DFT results

r2SCAN on r2SCAN+rVV10 geometries run on hydrogenated silicon-rich silicon nitride (SRN, a-SiN:H, H atomic fraction 13%) represented by Si52N56H16, one NH3 molecule (remark: not checked against measurements; the glass is a bond-switching model; for the intact gas, which may also react with the glass) finished: insertion energy at the most favorable site (from the gas phase, negative when bound, median across 5 cells) = -0.27 eV
r2SCAN+rVV10 run on amorphous Y2Si2O7, one Ar atom (remark: not checked against measurements; a learned potential made the glass) finished: insertion energy at the most favorable site (from the gas phase, negative when bound, median across 5 cells) = 0.45 eV, median solution energy over 5 cells with zero-point correction (most favourable site in each, relative to the free gas, negative if bound) = 0.48 eV
rev-vdW-DF2 on r2SCAN+rVV10 geometries run on amorphous As2Se3, one NO molecule (remark: not checked against measurements; a learned potential made the glass; the search can miss sites where the gas takes an electron or reacts) finished: insertion energy at the most favorable site (from the gas phase, negative when bound, median across 5 cells) = -0.37 eV
PBE0-D3(BJ) on r2SCAN+rVV10 geometries run on amorphous ZrSiO4, one H2 molecule (remark: not checked against measurements; a learned potential made the glass) finished: insertion energy at the most favorable site (from the gas phase, negative when bound, median across 5 cells) = -0.15 eV